{"formula": "Hf2 N1 Zn1", "sg": "R3̄m", "xc": "r2SCAN", "shear modulus [GPa]": 94.7, "Young's modulus [GPa]": 236, "Poisson ratio": 0.24, "density [g/cm³]": 11.8, "hydrostatic bulk modulus [GPa]": 154, "universal anisotropy index": 0.97}
{"formula": "Ag2 Co1 Sc8", "sg": "C2/m", "xc": "r2SCAN", "Curie temperature [K]": 103, "mean field temperature [K]": 143, "Curie Weiss temperature [K]": 143, "magnon bandwidth [meV]": 141}
{"formula": "C₁₅H₁₀ClFO₂S", "sg": "P1̄", "xc": "r²SCAN+rVV10 shifted to the HSE06 gap", "refractive index at 589 nm (at 19° from a)": 1.60, "refractive index at 589 nm (at 25° from b)": 1.96, "refractive index at 589 nm (at 19° from c)": 2.37}
{"formula": "rocksalt MnTe", "sg": "Fm3̄m", "xc": "GW (G₀W₀@r²SCAN)", "computed least direct gap [eV]": 1.68, "computed band gap with spin-orbit coupling [eV]": 0.81, "quasiparticle weight at valence top": 0.74, "quasiparticle weight at conduction bottom": 0.75, "measured": "MnTe (B8, P63/mmc): optical gap 1.3 eV; MnTe (NiAs type, P63/mmc): smallest direct gap 1.3 eV (approximate)"}
{"formula": "Co2 Pd1 Y3", "sg": "P4/mmm", "xc": "r2SCAN", "states at the Fermi level per eV per atom of its element (Y 4d)": 0.42, "states at the Fermi level per eV per atom of its element (Co 3d)": 0.16, "states at the Fermi level per eV per atom of its element (Pd 4d)": 0.079}
{"formula": "Cu3 Li2 O14 Se4", "sg": "C2/c", "xc": "r2SCAN", "nearest neighbours (Se–O) [Å]": 1.64, "nearest neighbours (Cu–O) [Å]": 1.90, "nearest neighbours (Li–O) [Å]": 1.99}
{"formula": "Ni8 Sb1 Si2", "sg": "C2/m", "xc": "r2SCAN", "permittivity at 633 nm (ε1)": -1.7, "permittivity at 633 nm (ε2)": 18}
{"formula": "C₁₂H₁₃N₃O₂S", "sg": "P1̄", "xc": "r²SCAN+rVV10 shifted to the HSE06 gap", "refractive index at long wavelengths": 1.80, "electronic permittivity": 3.23, "refractive index at 589 nm": 1.85, "birefringence at long wavelengths": 0.336, "birefringence at 589 nm": 0.396, "Abbe number": 18}